DFT results

When K2PdBrCl3 (No. 38) is calculated with DFT-PBEsol, the volume is 29.5 Å³/atom.